First-principles data

LAK on r2SCAN geometries gives a Zn atom (bonded to 4 O at 1.88 to 2.05 Å) in amorphous Ga-Zn-O with Ga:Zn = 1:5 (pristine structure from quench run 6) (remark: such values missed their lab check; a learned potential made the glass) a quadrupole coupling C_Q of ⁶⁷Zn of 21.1 MHz.
LAK on r2SCAN geometries predicts that a Zn atom (bonded to 4 O; 3.10 Å from the defect) at interstitial H (charge -1; as H on metal; nearest metals Zn at 1.7 Å, Zn at 1.7 Å, Zn at 2.9 Å, Zn at 3.1 Å and Zn at 3.2 Å) in amorphous In-Zn-O with In:Zn = 1:5 (remark: such values missed their lab check; a learned potential made the glass; usually not the lowest form at this charge) has a quadrupole coupling C_Q of ⁶⁷Zn of 22.5 MHz.
LAK on r2SCAN geometries gives a Zn atom (bonded to 4 O; 2.36 Å from the defect) at interstitial H (charge +1; as a hydroxyl; nearest metals Zn at 2.4 Å, Zn at 2.4 Å, Zn at 2.4 Å, Ga at 2.6 Å and Zn at 2.8 Å) in amorphous Ga-Zn-O with Ga:Zn = 1:2 (remark: such values missed their lab check; a learned potential made the glass; includes a lasting rearrangement of the glass) a quadrupole coupling C_Q of ⁶⁷Zn of 33.3 MHz.